Calculated properties

At the r²SCAN level, TiCo$_{4}$Al$_{3}$ [P4/mmm, no. 123] (+1.2% biaxial strain in the (110) plane) shows an electronic DOS in a window of about ±0.2 eV centered on the Fermi energy of 0.577 states/eV per atom, a strain energy of 3.555 meV/atom and an average in-plane stress (tensile positive) of 4.369 GPa. According to PBEsol+SOC, NaAc$_{2}$FeSe$_{6}$ [Fm-3m, no. 225] has an electronic DOS in a window of about ±0.2 eV centered on the Fermi energy of 0.794 states/eV per atom, a maximum local spin moment of 1.934 μB and a maximum absolute site-resolved orbital moment m$_{orb}$ of 0.091 μB. At the TM level, Sr$_{2}$LiAgIn$_{4}$Si$_{2}$ [Amm2, no. 38] shows an electronic DOS in a window of about ±0.2 eV centered on the Fermi energy of 0.232 states/eV per atom. At the HSE level, C15 ScNi$_{2}$ shows an electronic DOS in a window of about ±0.2 eV centered on the Fermi energy of 0.451 states/eV per atom. At the r²SCAN level, MgLa$_{2}$Cu$_{3}$Al$_{4}$ [P-4m2, no. 115] (-3.6% biaxial strain in the (100) plane, other dimensions held) shows an electronic DOS in a window of about ±0.2 eV centered on the Fermi energy of 0.602 states/eV per atom, a strain energy of 31.60 meV/atom and an average in-plane stress (tensile positive) of -7.779 GPa. At the DFT-LDA level, Nb$_{2}$Cu [P6$_{3}$/mmc, no. 194] shows an electronic DOS in a window of about ±0.2 eV centered on the Fermi energy of 0.872 states/eV per atom. According to DFT-LDA, Nb$_{5}$Ru [Cmmm, no. 65] (+1.5% shear strain between [001] and [100]) has an electronic DOS in a window of about ±0.2 eV centered on the Fermi energy of 0.768 states/eV per atom. At the GGA-PBEsol level, Cd$_{2}$LuPt [Cmcm, no. 63] shows an electronic DOS in a window of about ±0.2 eV centered on the Fermi energy of 0.431 states/eV per atom. At the BEEF-vdW level, Pd$_{4}$PtNi$_{5}$ [C2/m, no. 12] shows an electronic DOS in a window of about ±0.2 eV centered on the Fermi energy of 1.473 states/eV per atom, a near-E$_{F}$ spin polarization of -75.54 % and a maximum local spin moment of 0.795 μB. According to GGA-PBEsol, Ba$_{2}$SrFeO$_{6}$ [I4/m, no. 87] has an electronic DOS in a window of about ±0.2 eV centered on the Fermi energy of 0.482 states/eV per atom, a near-E$_{F}$ spin polarization of -97.12 % and a maximum local spin moment of 2.278 μB. At the DFT-LDA level, In$_{4}$AlN$_{4}$Sb [R3m, no. 160] (+2% biaxial strain in the (0001) plane) shows an electronic DOS in a window of about ±0.2 eV centered on the Fermi energy of 0.160 states/eV per atom. At the MS0 level, Au$_{6}$InSb [Pmm2, no. 25] (+3% uniaxial strain along [100]) (remark: doubtful: the k-mesh, or the interpolation on it, may be too coarse) shows an electronic DOS in a window of about ±0.2 eV centered on the Fermi energy of 0.283 states/eV per atom.